With r2SCAN+rVV10, we obtain for ordered Mg₀.₇₅Hg₀.₂₅Po (space group No. 215) a ΔHf of -0.54 eV/atom. Calculations on La₃NiGa₃ (space group No. 12) with r2SCAN yield a La 5d orbital occupancy per atom of 2.1, an occupied La 5d band centre relative to EF of -1.69 eV, a La 4f orbital occupancy per atom of 0.1, an occupied La 4f band centre relative to EF of -1.10 eV, a Ni 3d orbital occupancy per atom of 8.8 and an occupied Ni 3d band centre relative to EF of -1.76 eV. With r2SCAN, we obtain for Sr₂Ga₃Ge (space group No. 25) a Vzz at the Ge nucleus of -3.40 ×10²¹ V/m², a Ge-site field-gradient asymmetry parameter of 0.79, a magnitude of the Ge quadrupole coupling constant of 16.1 MHz and a max. NQR freq. (Ge) of 2.55 MHz. With r2SCAN, we obtain for SrRhCu₂ (space group No. 166) a CIE 1976 lightness of 77, an a* value of 1, a CIELAB b* (+ yellow, − blue) of -2 and a C* (CIELAB color) of 2. Calculations on Nb₃V₅Ir₄B₈ (space group No. 6) with r2SCAN yield a Nb 4d partial density of states at the Fermi level per eV per Nb atom of 0.52, a V 3d partial density of states at the Fermi level per eV per V atom of 0.98, an Ir 5d partial density of states at the Fermi level per eV per Ir atom of 0.65 and a B 2p partial density of states at the Fermi level per eV per B atom of 0.10. Calculations on C₁₂H₂₄N₃O₁₂Tb (space group No. 146) with r2SCAN+rVV10 yield a N 2p orbital occupancy per atom of 3.7, a nitrogen 2p band centre (filled states only, valence band top at zero) of -4.72 eV, a H 1s orbital occupancy per atom of 0.6, a hydrogen 1s band centre (filled states only, valence band top at zero) of -5.12 eV, a Tb 5d orbital occupancy per atom of 1.1 and a terbium 5d band centre (filled states only, valence band top at zero) of -3.42 eV. Calculations on RbInTe2 (space group I4/mcm) with r2SCAN+rVV10 shifted to the HSE06 gap yield a static refractive index n(0) of 2.56, a high-frequency relative permittivity of 6.57, a refractive index at a wavelength of 589 nm of 2.86, a long-wavelength Δn of 0.271, a 589 nm birefringence of 0.344 and a photon energy at which the direct absorption coefficient reaches 1 μm⁻¹ of 2.61 eV. Calculations on Sc₄PtGe₃ (space group No. 25) with r2SCAN yield a resistivity–mean free path product along the worst axis of 42.7 ×10⁻¹⁶ Ω m². With r2SCAN+rVV10, we obtain for ordered RbMg₀.₅Zn₀.₅Cl₃ (space group No. 166) an atomic volume of 24.7 Å³ per atom. With r2SCAN, we obtain for BaZrZn₄ (space group No. 191) a mean Bader charge on barium atoms of 1.22 e, a mean Bader charge on zirconium atoms of 1.41 e and a mean Bader charge on zinc atoms of -0.66 e. Calculations on Sr₇Sb₃O₂ (space group No. 139) with r2SCAN+rVV10 yield a reflectivity for light of wavelength 450 nm of 33 %, a reflectivity for light of wavelength 550 nm of 24 %, a reflectivity for light of wavelength 633 nm of 17 % and a reflectivity for light of wavelength 650 nm of 16 %. Calculations on BaFeNiP₂ (space group No. 119) with r2SCAN (remark: metallic, and in good metals electrons carry most of the heat) yield a Pugh's ratio B/G of 1.64, a speed of sound (longitudinal) of 4.96 km s⁻¹, a shear sound velocity of 2.88 km s⁻¹, an average sound velocity of 3.20 km s⁻¹, a T_Debye of 359 K and a minimum lattice thermal conductivity of 0.85 W/mK. With r2SCAN, we obtain for Sr4Ca3Zn (space group P4/mmm) a ΔHf of -0.03 eV/atom. Calculations on ordered Mg₂.₅Zn₀.₅Ga (space group No. 194) with r2SCAN yield a CIE 1976 lightness of 90, an a* value of -2, a CIELAB b* (+ yellow, − blue) of -2 and a C* (CIELAB color) of 3. With r2SCAN+rVV10, we obtain for BaLa₄S₅ (space group No. 12) a mean Bader charge on barium atoms of 1.27 e, a mean Bader charge on lanthanum atoms of 1.62 e and a mean Bader charge on sulfur atoms of -1.55 e. Calculations on Na₂TlBiBr₆ (space group No. 146) with HSE06 yield a computed energy band gap of 3.68 eV. With r2SCAN, we obtain for Y₄Fe₂InGe₄ (space group No. 12) an Y 4d partial density of states at the Fermi level per eV per Y atom of 0.43, a Fe 3d partial density of states at the Fermi level per eV per Fe atom of 0.69, an In 5s partial density of states at the Fermi level per eV per In atom of 0.090, an In 5p partial density of states at the Fermi level per eV per In atom of 0.16, a Ge 4s partial density of states at the Fermi level per eV per Ge atom of 0.011 and a Ge 4p partial density of states at the Fermi level per eV per Ge atom of 0.16. Calculations on VFeRuIr (space group No. 47) with r2SCAN yield a C_abs/V of a small sphere in water (400–700 nm) of 6.8 μm²/μm³ and a C_abs/V of a small sphere in water (700–1350 nm) of 2.7 μm²/μm³. Calculations on Ti3OsSe8 (space group C2/m) with r2SCAN+rVV10 yield a magnetic moment of 0.00 μB/atom. With r2SCAN, we obtain for CaF2 (space group P-62m) an electron density-of-states effective mass of 0.81 m₀, a CB effective density of states at 300 K of 1.8e+19 per cm³, an energy offset of the second conduction band from the first of 1.42 eV, a valence-band hole effective mass of 7.4 m₀, a density of states effective mass of holes of 33 m₀ and a valence-band effective DOS at 300 K of 4.8e+21 per cm³. With r2SCAN+U, we obtain for CoGa₂TeO₆ (space group No. 15) an electron effective mass of 2.30 m₀. Calculations on NaLu(SO4)2 (space group P21/m) with r2SCAN yield a ΔHf of -2.22 eV/atom. With r2SCAN, we obtain for ZrAu₂Zn₃ (space group No. 191) a resistivity–mean free path product along the worst axis of 21.6 ×10⁻¹⁶ Ω m². Calculations on KVO2(SO4)·3H2O (space group P21) with r2SCAN yield a mean Bader charge on potassium atoms of 0.90 e, a mean Bader charge on vanadium atoms of 2.30 e, a mean Bader charge on hydrogen atoms of 0.63 e, a mean Bader charge on sulfur atoms of 4.08 e and a mean Bader charge on oxygen atoms of -1.23 e. Calculations on AgFe2Br8 (space group C2/m) with r2SCAN+U+rVV10 yield a magnetic moment of 0.00 μB/atom. With r2SCAN, we obtain for MgAlO(AsO₄) (space group No. 15) a band gap pressure coefficient of 12.3 meV/GPa, a computed ∂Eg/∂(ln V) of -1.72 eV, a computed change in the smallest direct energy gap per unit volumetric strain of -2.58 eV and a bulk modulus of 140 GPa. With r2SCAN, we obtain for Ba₈CaAu₄ (space group No. 12) a bulk modulus B of 14 GPa. With r2SCAN, we obtain for Zr₂IrP (space group No. 11) a plasma frequency of 3.29 eV, an rms electron group velocity at EF of 3.53 ×10⁵ m/s, a product of electrical resistivity ρ and carrier mean free path λ of 17.7 ×10⁻¹⁶ Ω m², a lowest free-carrier plasma energy of 2.66 eV, a largest intraband plasma frequency of 3.78 eV and an electrical resistivity times electron mean free path (ρ·λ) for transport along the best axis of 14.9 ×10⁻¹⁶ Ω m². With r2SCAN, we obtain for SrCa₂Pd₇Pt₂ (space group No. 166) a Sr 4d partial density of states at the Fermi level per eV per Sr atom of 0.21, a Ca 3d partial density of states at the Fermi level per eV per Ca atom of 0.12, a Pd 4d partial density of states at the Fermi level per eV per Pd atom of 0.88 and a Pt 5d partial density of states at the Fermi level per eV per Pt atom of 1.23. With r2SCAN, we obtain for CaSc₂Cu₉ (space group No. 166) a distance between nearest copper atoms of 2.46 Å, a dNN(Sc–Cu) of 2.89 Å and a dNN(Ca–Cu) of 2.90 Å. With r2SCAN, we obtain for CuAuGa (space group No. 40) a CIE 1976 lightness of 83, an a* value of 3, a CIELAB b* (+ yellow, − blue) of 2 and a C* (CIELAB color) of 4. With r2SCAN, we obtain for Ca₃Pd₂ (space group No. 148) a Ca 3d partial density of states at the Fermi level per eV per Ca atom of 0.30 and a Pd 4d partial density of states at the Fermi level per eV per Pd atom of 0.074.